Simulation summary

[r2SCAN] Ti3Cr3SbAs2 (P-62m): energy of formation = -0.5 eV per atom
[r2SCAN] Pt5TlAs (P4/mmm): density = 17.77 g/cm³, energy above competing phases = 15 meV/atom, cohesive energy = 4.94 eV/atom, states at Fermi level = 0.17 per eV per atom
[r²SCANh] MgHgF3 (R-3m): theoretical band gap = 2.8 eV
[r²SCAN+D4] LaTeBr (Pnma): energy to give off solid Br = 2.55 eV per Br atom, mass that the first step gives off as Br = 23.1 %
[r2SCAN] Sr2CoSbO6 (P21/c): density = 6.06 g/cm³, energy above competing phases = 29 meV/atom, cohesive energy = 5.02 eV/atom
[HSE06] Hg2RhTaO6 (R-3): theoretical least direct gap = 2.92 eV
[r2SCAN] Cu3Au-type VPt3: density = 17.83 g/cm³, energy above competing phases = -29 meV/atom, cohesive energy = 5.95 eV/atom, states at Fermi level = 0.95 per eV per atom
[PBE] Ni2CoGa (I4/mmm): net moment = 0.5 μB per atom